Calculated properties

We ran HSE06 on InGa3P3Sb [P3m1] and found that its calculated energy band gap is 0.33 eV. We ran PBEsol on BeHg₃Te₄ [I4̄2m] (remark: doubtful: the gap is so narrow that the bands may be crossed or inverted) and found that its calculated energy band gap is 0.08 eV. When ordered In₀.₂₅Ga₀.₅Al₀.₂₅P [C2/m] (using the InGa₂AlAs₄ cell parameters) is calculated with LDA, the calculated energy band gap is 0.00 eV. When Mg₄GaNbO₈ [F4̄3m] is calculated with TPSSh, the calculated energy band gap is 4.58 eV. When ordered Ga₀.₇₅Al₀.₂₅P [P4̄m2] ((001) in-plane biaxial strain of +0.75%) is calculated with HSE06, the calculated energy band gap is 2.19 eV. When Ni₃Zn₂Al [Cmmm] is calculated with PBEsol, the calculated energy band gap is 0.00 eV. We ran HISS on VFeSb [P6₃/mmc] (-3% strain applied along the [11̄00] axis) and found that its calculated energy band gap is 0.00 eV. When NbFe₂In [Fm3̄m] is calculated with HSE06, the calculated energy band gap is 1.38 eV. When LaFBr2 [P63/mmc] (on the lattice of LaFI2) is calculated with HSE06+D3, the calculated energy band gap is 5.39 eV. We ran HSE06 on CdAl₂SeTe₃ [P1] (-1.5% strain applied along the [010] axis) and found that its calculated energy band gap is 2.52 eV. When NdHI₂ [P6₃/mmc] (shear strain of +0.75% between the [112̄0] and [0001] directions) is calculated with HSE06+D3(BJ) (remark: doubtful: the cells may be in different spin or electronic states, so their differences needn't come from the stated change), the calculated energy band gap is 3.05 eV. When orthorhombic WO₃ [Pbcn] is calculated with DSH, the calculated energy band gap is 3.61 eV. Experiment gives WO3 (P21/c) a band gap of 2.6 eV (bulk).